First-principles data

- the gas-phase reaction Si(NEtMe)(OMe)3 → Si(NEtMe)(OMe)2 + OMe: r2SCAN-D4//PBE0-D3(BJ) (remark: not checked against measurements) bond dissociation enthalpy at 298 K 473.5 kJ mol⁻¹
- gas-phase reaction SnF(OH)3 → Sn(OH)3 + F: ωB97M-V//PBE0-D3(BJ) bond dissociation enthalpy at 298 K 469.1 kJ mol⁻¹, G(products) − G(reactants) at 298 K and 1 bar 430 kJ mol⁻¹, G(products) − G(reactants) at 500 K and 1 bar 403 kJ mol⁻¹, G(products) − G(reactants) at 700 K and 1 bar 377 kJ mol⁻¹
- the gas-phase reaction MoBr5 → MoBr4 + Br: r2SCAN-D4//PBE0-D3(BJ) bond dissociation enthalpy at 298 K 138.3 kJ mol⁻¹
- gas-phase reaction NiCl2(AsH3) → NiCl2 + AsH3: PBE0-D3(BJ) (remark: this method missed its lab check) bond dissociation enthalpy at 298 K 66.1 kJ mol⁻¹, reaction entropy at 298 K and 1 bar 106 J/(mol K)